First-principles data

We ran r²SCAN+rVV10 on BiInWSe5 (P1) and found that its calculated Eg^dir is 0.89 eV.